| formula | space group | theory | ΔE$_{mix}$ vs. P$\bar{3}$m1 CsK$_2$At$_3$ and P$\bar{3}$m1 CsRb$_2$At$_3$ [meV/atom] |
|---|---|---|---|
| Cs2RbK3At6 | Cm, no. 8 | N12 | 0.921 |